Calculated properties

Formula & Symmetry & System & Theory & Calculated largest energy gap near the Fermi level [eV] & Calculated ε(lowest unoccupied) − ε(highest occupied) [eV] \\
\hline
MgCdZn₂O₄ & #160 & substitutional In on the Cd site (In_Cd), substituted fraction x = 1/4 & vdW-DF-C09 & 0.427 & 0.000 \\
Y2Sc4InN7 & Imm2 & neutral Sc vacancy (site 2 of 4), 28-atom cell & GGA-PBEsol & 0.814 & 0.000 \\
HfVBr₆ & #162 & neutral native Hf interstitial (Hfᵢ), 24-atom supercell & MS0 & 0.584 & 0.000 \\
In₂AlN₃ & #156 & - & HSE06 & 1.394 & 1.394 \\